1. a shorted capacitor of polar (Pca21) Hf0.5Zr0.5O2 (001) between Co-ended CoSi2(001) electrodes, 8 cation planes thick, ordered alloy, fluorite-type CoSi2 strained to fit the film, abrupt single-domain model, polarization counted from cubic fluorite, planes counted from the interface that the polarization points away from: r²SCAN+rVV10 (remark: not checked against measurements; the electrode is strained by up to 5.1%) out-of-plane polar shift between the cation and anion sublattices at cation layer 2 0.35 angstrom, out-of-plane polar shift between the cation and anion sublattices at cation layer 3 0.36 angstrom, out-of-plane polar shift between the cation and anion sublattices at cation layer 4 0.36 angstrom, out-of-plane polar shift between the cation and anion sublattices at cation layer 5 0.36 angstrom, out-of-plane polar shift between the cation and anion sublattices at cation layer 6 0.37 angstrom, out-of-plane polar shift between the cation and anion sublattices at cation layer 7 0.39 angstrom
2. a shorted capacitor of polar (Pca21) Hf0.5Zr0.5O2 (001) between W(110) electrodes, 8 cation planes thick, ordered alloy, bcc W strained to fit the film, abrupt single-domain model, polarization counted from cubic fluorite, with 1/2 H added for each outermost cation at its top interface, polarized away from the top interface, planes counted from the interface that the polarization points away from: r²SCAN+rVV10 (remark: not checked against measurements) out-of-plane polar shift between the cation and anion sublattices at cation layer 2 0.28 angstrom, out-of-plane polar shift between the cation and anion sublattices at cation layer 3 0.30 angstrom, out-of-plane polar shift between the cation and anion sublattices at cation layer 4 0.30 angstrom, out-of-plane polar shift between the cation and anion sublattices at cation layer 5 0.30 angstrom, out-of-plane polar shift between the cation and anion sublattices at cation layer 6 0.31 angstrom, out-of-plane polar shift between the cation and anion sublattices at cation layer 7 0.31 angstrom
3. ferroelectric Pca2_1 Hf$_{0.5}$Zr$_{0.5}$O$_2$(001) film sandwiched between Mo(110) electrodes under short-circuit conditions, 8 cation planes thick, ordered alloy, bcc Mo strained to fit the film, single domain, polarization counted from cubic fluorite, with Si in place of all the outermost cations at its top interface, polarized toward the top interface, planes counted from the interface that the polarization points away from: r²SCAN+rVV10 (remark: not checked against measurements; an interface reacted) out-of-plane polar shift between the cation and anion sublattices at cation layer 2 0.25 angstrom, out-of-plane polar shift between the cation and anion sublattices at cation layer 3 0.26 angstrom, out-of-plane polar shift between the cation and anion sublattices at cation layer 4 0.26 angstrom, out-of-plane polar shift between the cation and anion sublattices at cation layer 5 0.27 angstrom, out-of-plane polar shift between the cation and anion sublattices at cation layer 6 0.27 angstrom, out-of-plane polar shift between the cation and anion sublattices at cation layer 7 0.29 angstrom
4. ferroelectric Pca2_1 Hf$_{0.5}$Zr$_{0.5}$O$_2$(111) film sandwiched between Ru(0001) electrodes under short-circuit conditions, 6 cation planes thick, ordered alloy, hcp Ru strained to fit the film, abrupt single-domain model, polarization counted from cubic fluorite, with La in place of all the outermost cations and 1/2 O removed for each outermost cation at its top interface, polarized away from the top interface, planes counted from the interface that the polarization points away from: r²SCAN+rVV10 (remark: not checked against measurements) out-of-plane polar shift between the cation and anion sublattices at cation layer 2 0.15 angstrom, out-of-plane polar shift between the cation and anion sublattices at cation layer 3 0.16 angstrom, out-of-plane polar shift between the cation and anion sublattices at cation layer 4 0.16 angstrom, out-of-plane polar shift between the cation and anion sublattices at cation layer 5 0.16 angstrom, out-of-plane polar shift between the cation and anion sublattices at cation layer 6 0.20 angstrom
5. a shorted capacitor of polar (Pca21) ZrO2 (001) between Ti-ended TiN(111) electrodes, 8 cation planes thick, rock-salt TiN strained to fit the film, abrupt single-domain model, polarization counted from cubic fluorite, planes counted from the interface that the polarization points away from: r²SCAN+rVV10 (remark: not checked against measurements) out-of-plane polar shift between the cation and anion sublattices at cation layer 2 0.23 angstrom, out-of-plane polar shift between the cation and anion sublattices at cation layer 3 0.25 angstrom, out-of-plane polar shift between the cation and anion sublattices at cation layer 4 0.25 angstrom, out-of-plane polar shift between the cation and anion sublattices at cation layer 5 0.25 angstrom, out-of-plane polar shift between the cation and anion sublattices at cation layer 6 0.24 angstrom, out-of-plane polar shift between the cation and anion sublattices at cation layer 7 0.23 angstrom
6. a shorted capacitor of polar (Pca21) ZrO2 (001) between Ru(0001) electrodes, 8 cation planes thick, hcp Ru strained to fit the film, abrupt single-domain model, polarization counted from cubic fluorite, planes counted from the interface that the polarization points away from: r²SCAN+rVV10 (remark: not checked against measurements; the electrode is strained by up to 5.5%) out-of-plane polar shift between the cation and anion sublattices at cation layer 2 0.30 angstrom, out-of-plane polar shift between the cation and anion sublattices at cation layer 3 0.31 angstrom, out-of-plane polar shift between the cation and anion sublattices at cation layer 4 0.31 angstrom, out-of-plane polar shift between the cation and anion sublattices at cation layer 5 0.32 angstrom, out-of-plane polar shift between the cation and anion sublattices at cation layer 6 0.32 angstrom, out-of-plane polar shift between the cation and anion sublattices at cation layer 7 0.34 angstrom
7. a shorted capacitor of wurtzite Al0.67Sc0.33N (0001) between Pt(111) electrodes, 8 cation planes thick, ordered alloy with zigzag chains of the rarer cation, fcc Pt strained to fit the film, abrupt single-domain model, with 1/3 N removed and 1/3 O added for each outermost cation at its top interface, polarized away from the top interface, planes counted from the interface that the polarization points away from: r²SCAN+rVV10 (remark: not checked against measurements) out-of-plane polar shift between the cation and anion sublattices at cation layer 2 0.52 angstrom, out-of-plane polar shift between the cation and anion sublattices at cation layer 3 0.52 angstrom, out-of-plane polar shift between the cation and anion sublattices at cation layer 4 0.51 angstrom, out-of-plane polar shift between the cation and anion sublattices at cation layer 5 0.51 angstrom, out-of-plane polar shift between the cation and anion sublattices at cation layer 6 0.51 angstrom, out-of-plane polar shift between the cation and anion sublattices at cation layer 7 0.51 angstrom
8. a shorted capacitor of polar (Pca21) HfO2 (001) between W(110) electrodes, 8 cation planes thick, bcc W strained to fit the film, abrupt single-domain model, polarization counted from cubic fluorite, planes counted from the interface that the polarization points away from: r²SCAN+rVV10 (remark: not checked against measurements) out-of-plane polar shift between the cation and anion sublattices at cation layer 2 0.29 angstrom, out-of-plane polar shift between the cation and anion sublattices at cation layer 3 0.30 angstrom, out-of-plane polar shift between the cation and anion sublattices at cation layer 4 0.30 angstrom, out-of-plane polar shift between the cation and anion sublattices at cation layer 5 0.31 angstrom, out-of-plane polar shift between the cation and anion sublattices at cation layer 6 0.31 angstrom, out-of-plane polar shift between the cation and anion sublattices at cation layer 7 0.31 angstrom
9. ferroelectric Pca2_1 ZrO$_2$(001) film sandwiched between Ag(111) electrodes under short-circuit conditions, 8 cation planes thick, fcc Ag strained to fit the film, abrupt single-domain model, polarization counted from cubic fluorite, planes counted from the interface that the polarization points away from: r²SCAN+rVV10 (remark: not checked against measurements; the electrode is strained by up to 5.3%) out-of-plane polar shift between the cation and anion sublattices at cation layer 2 0.37 angstrom, out-of-plane polar shift between the cation and anion sublattices at cation layer 3 0.28 angstrom, out-of-plane polar shift between the cation and anion sublattices at cation layer 4 0.29 angstrom, out-of-plane polar shift between the cation and anion sublattices at cation layer 5 0.30 angstrom, out-of-plane polar shift between the cation and anion sublattices at cation layer 6 0.31 angstrom, out-of-plane polar shift between the cation and anion sublattices at cation layer 7 0.34 angstrom
10. a shorted capacitor of polar (Pca21) Hf0.5Zr0.5O2 (001) between Ti-ended TiN(111) electrodes, 8 cation planes thick, ordered alloy, rock-salt TiN strained to fit the film, abrupt single-domain model, polarization counted from cubic fluorite, polarized from bottom to top, with one O vacancy between cation planes 7 and 8 from the bottom, on a site that is fourfold in the bulk, one per 79 Å², neutral cell, planes counted from the interface that the polarization points away from: r²SCAN+rVV10 (remark: not checked against measurements; the film became distorted at an interface) out-of-plane polar shift between the cation and anion sublattices at cation layer 2 0.26 angstrom, out-of-plane polar shift between the cation and anion sublattices at cation layer 3 0.27 angstrom, out-of-plane polar shift between the cation and anion sublattices at cation layer 4 0.27 angstrom, out-of-plane polar shift between the cation and anion sublattices at cation layer 5 0.27 angstrom, out-of-plane polar shift between the cation and anion sublattices at cation layer 6 0.27 angstrom, out-of-plane polar shift between the cation and anion sublattices at cation layer 7 0.18 angstrom
11. ferroelectric Pca2_1 Hf$_{0.5}$Zr$_{0.5}$O$_2$(001) film sandwiched between Au(111) electrodes under short-circuit conditions, single-domain ordered-alloy slab with 8 cation planes, face-centered cubic gold strained to match it, abrupt contacts, P = 0 for cubic fluorite, planes indexed in the direction of P: r²SCAN+rVV10 (remark: not checked against measurements; an electrode reconstructed) out-of-plane polar shift between the cation and anion sublattices at cation layer 2 0.37 angstrom, out-of-plane polar shift between the cation and anion sublattices at cation layer 3 0.29 angstrom, out-of-plane polar shift between the cation and anion sublattices at cation layer 4 0.30 angstrom, out-of-plane polar shift between the cation and anion sublattices at cation layer 5 0.30 angstrom, out-of-plane polar shift between the cation and anion sublattices at cation layer 6 0.31 angstrom, out-of-plane polar shift between the cation and anion sublattices at cation layer 7 0.35 angstrom
12. ferroelectric Pca2_1 Hf$_{0.5}$Zr$_{0.5}$O$_2$(001) film sandwiched between Pt(110) electrodes under short-circuit conditions, single-domain ordered-alloy slab with 8 cation planes, face-centered cubic platinum strained to match it, abrupt contacts, P = 0 for cubic fluorite, planes indexed in the direction of P: r²SCAN+rVV10 (remark: not checked against measurements; the electrode is strained by up to 5.7%; an electrode reconstructed) out-of-plane polar shift between the cation and anion sublattices at cation layer 2 0.32 angstrom, out-of-plane polar shift between the cation and anion sublattices at cation layer 3 0.33 angstrom, out-of-plane polar shift between the cation and anion sublattices at cation layer 4 0.33 angstrom, out-of-plane polar shift between the cation and anion sublattices at cation layer 5 0.33 angstrom, out-of-plane polar shift between the cation and anion sublattices at cation layer 6 0.34 angstrom, out-of-plane polar shift between the cation and anion sublattices at cation layer 7 0.36 angstrom
13. a shorted capacitor of polar (Pca21) Hf0.5Zr0.5O2 (001) between O-ended IrO2(100) electrodes, 8 cation planes thick, ordered alloy, rutile IrO2 strained to fit the film, abrupt single-domain model, polarization counted from cubic fluorite, polarized from bottom to top, with one O vacancy in the outermost layer at the bottom interface, one per 79 Å², neutral cell, planes counted from the interface that the polarization points away from: r²SCAN+rVV10 (remark: not checked against measurements; the film became distorted at an interface) out-of-plane polar shift between the cation and anion sublattices at cation layer 2 0.12 angstrom, out-of-plane polar shift between the cation and anion sublattices at cation layer 3 0.19 angstrom, out-of-plane polar shift between the cation and anion sublattices at cation layer 4 0.20 angstrom, out-of-plane polar shift between the cation and anion sublattices at cation layer 5 0.21 angstrom, out-of-plane polar shift between the cation and anion sublattices at cation layer 6 0.20 angstrom, out-of-plane polar shift between the cation and anion sublattices at cation layer 7 0.19 angstrom